Calculated properties

[r²SCAN] CaPtAl (Pnma), neutral Pt vacancy, Pt-rich: unrelaxed defect formation energy = 3.24 eV, total magnetic moment change ΔM = 0.0 μB
[r²SCAN] LiNbO3-type ZnTiO₃, neutral V_Zn defect, Zn-rich: unrelaxed defect formation energy = 6.97 eV
[HSE] tetragonal LaAgOTe (P4/nmm), La_Ag defect: (-/2-) charge transition level above the VBM = 1.77 eV, (-/2-) charge transition level below the CBM = 0.63 eV, (2-/3-) charge transition level above the VBM = 2.15 eV, (2-/3-) charge transition level below the CBM = 0.25 eV, (3-/4-) charge transition level above the VBM = 2.22 eV, (3-/4-) charge transition level below the CBM = 0.18 eV
[r²SCAN] alpha-Al₂O₃, Hf_Al–F_O complex (remark: some electrons of F_O–Hf_Al(-3) may be the host's own; some electrons of F_O–Hf_Al(-4) may be the host's own): (3-/4-) charge transition level above the VBM = 7.25 eV
[HSE] 4H-SiC (P6₃mc), V_Si–Mg_Si complex (remark: Mg_Si–v_Si(-1) can rearrange into a lower defect; the host may rearrange around Mg_Si–v_Si(-1); Mg_Si–v_Si(-2) can rearrange into a lower defect; Mg_Si–v_Si can rearrange into a lower defect): (-/2-) charge transition level above the VBM = 1.71 eV, (-/2-) charge transition level below the CBM = 1.43 eV
[r2SCAN with HSE06 band edges] hawleyite (CdS), Sᵢ defect: ZPL position for electron capture by a center of charge +1 = 1.44 eV, lattice relaxation energy for electron capture by the +1 charge state = 0.44 eV, mean phonon energy ħω for electron capture at q = +1 = 36 meV, Huang–Rhys factor S (lower bound, electron capture, q = +1) = 12.2, classical activation energy for non-radiative electron capture by a centre of charge +1 = 0.58 eV, free-to-bound emission peak (radiative electron capture, initial q = +1) = 1.00 eV
[r2SCAN with HSE06 band edges] tetragonal Ba₂TiSi₂O₈ (P4bm), Al_Ti defect, in the growth that favours it most (remark: further charges may be stable): formation energy at the VBM for charge state +2 = -0.76 eV, formation energy at the VBM for charge state +1 = 0.46 eV, formation energy at the VBM for charge state 0 = 1.65 eV, formation energy at the VBM for charge state -1 = 3.99 eV
[r²SCAN] AgCd2GaS4 (Pmn21), neutral Ag vacancy, Ag-rich: ΔEf = 1.40 eV